Computed values

1. monoclinic HfO2, Si–N defect pair (Si_Hf–N_i), charge 0, spin 1/2, about C1 symmetry, nucleus: O with 1 Si at 1.85 Å and 3 Hf at 2.21 to 2.49 Å, 2.68 Å from the atom with the most spin: DFT-HSE06 (remark: this charge is never the stable one) p contribution to the site's PAW-sphere spin magnetisation 0.009 electrons
2. α-Al2O3 [R-3c], native O interstitial (O_i), charge +2, spin 1, about C1 symmetry, nucleus: O with 1 O at 1.33 Å and 1 Al at 1.87 Å, part of the defect and with the most spin: DFT-HSE06 (remark: a lower, rearranged state exists; the ground state is unsure) p contribution to the site's PAW-sphere spin magnetisation 0.635 electrons
3. anatase TiO2 [I41/amd], N on O's site, charge +2, spin 1/2, about Cs symmetry, nucleus: Ti with 5 O at 1.84 to 1.96 Å and 1 N at 2.08 Å, 2.08 Å from the atom with the most spin: DFT-HSE06 (remark: this charge is never the stable one) p contribution to the site's PAW-sphere spin magnetisation -0.002 electrons, integrated d spin density inside the atomic PAW sphere -0.011 electrons
4. hexagonal GaN, vacancy–F defect pair (Va_Ga–F_i), charge +1, spin 3/2, about C3v symmetry, nucleus: N with 3 Ga at 1.92 to 1.93 Å, with the most spin, mean of 3 alike: DFT-HSE06 (remark: a state with opposed spins is lower; the ground state is unsure) p contribution to the site's PAW-sphere spin magnetisation 0.560 electrons
5. monoclinic Ga2O3, N–vacancy defect pair (N_O–Va_Ga), charge -1, spin 1/2, on the Ga site with 4 O at a mean 1.84 Å and the O site with 3 Ga at a mean 1.87 Å, about C1 symmetry, nucleus: N with 1 O at 1.34 Å and 2 Ga at 1.93 to 2.12 Å, part of the defect and with the most spin: DFT-HSE06 (remark: this charge is never the stable one) p contribution to the site's PAW-sphere spin magnetisation 0.442 electrons
6. low quartz (SiO2), Al–H defect pair (Al_Si–H_i), charge -1, spin 1/2, about C1 symmetry, nucleus: O with 2 Si at 1.61 to 1.62 Å, 2.45 Å from the atom with the most spin: DFT-HSE06 (remark: this charge is never the stable one) p contribution to the site's PAW-sphere spin magnetisation 0.014 electrons
7. beta-Si3N4 [P63/m], vacant Si site (Va_Si), charge -1, spin 1/2, about C1 symmetry, nucleus: N with 2 Si at 1.69 Å, with the most spin: DFT-HSE06 p contribution to the site's PAW-sphere spin magnetisation 0.510 electrons
8. ordered Hf0.5Zr0.5O2 [Pc], hafnium–oxygen divacancy (Va_Hf–Va_O), polar orthorhombic phase, Hf and Zr in alternate (001) planes, charge -1, spin 1/2, on the O site with 2 Hf and 1 Zr at a mean 2.11 Å, about C1 symmetry, nucleus: O with 2 Hf at 2.06 to 2.13 Å, 1 O at 2.22 Å and 1 Zr at 2.23 Å, 2.22 Å from the atom with the most spin: DFT-HSE06 (remark: this charge is never the stable one) p contribution to the site's PAW-sphere spin magnetisation 0.251 electrons
9. wurtzite AlN, P-on-Al substitution (P_Al), charge -3, spin 1/2, about C1 symmetry, nucleus: N with 4 Al at 1.85 to 1.94 Å, 3.07 Å from the atom with the most spin: DFT-HSE06 (remark: this charge is never the stable one) p contribution to the site's PAW-sphere spin magnetisation 0.023 electrons
10. wurtzite ZnO [P63mc], Ru on Zn's site, charge +3, spin 1/2, about Cs symmetry, nucleus: O with 1 Ru at 2.01 Å and 3 Zn at 2.06 to 2.08 Å, 2.01 Å from the atom with the most spin: DFT-HSE06 p contribution to the site's PAW-sphere spin magnetisation 0.037 electrons
11. Si2N2O [Cmc21], O on N's site, charge -2, spin 1/2, about C1 symmetry, nucleus: O with 2 Si at 1.61 to 1.71 Å, 3.65 Å from the atom with the most spin: DFT-HSE06 (remark: this charge is never the stable one) p contribution to the site's PAW-sphere spin magnetisation 0.010 electrons
12. bixbyite In2O3 [Ia-3], native O interstitial (O_i), charge -1, spin 1/2, about C1 symmetry, nucleus: O with 4 In at 2.14 to 2.21 Å, 2.67 Å from the atom with the most spin: DFT-HSE06 (remark: this charge is never the stable one) p contribution to the site's PAW-sphere spin magnetisation 0.039 electrons